Calculated properties

Crystal & Space group & System & Method & Maximum host-atom displacement Δr$_{max}$ [Å] \\
\hline
Y$_2$SiMoO$_8$ & C2, no. 5 & neutral fluorine interstitial, periodic cell with 24 atoms & r2SCAN & 0.327 \\